Simulation summary

Sn2Pb3Se5S [C2/m, monoclinic] was studied in PBEsol, where its atomic volume equals 28.3 Å3/atom.
Within PET-OMAD-S (machine-learned potential), Nb2Te3 [P21/m, monoclinic] is found to have an atomic volume of 23.8 Å3/atom.
CaTa2NbO8 [Cm, monoclinic] was studied in PBEsol, where its atomic volume equals 14.2 Å3/atom.
ZrClBr2 [Cmcm, orthorhombic] was studied in SCAN+rVV10, where its atomic volume equals 29.2 Å3/atom.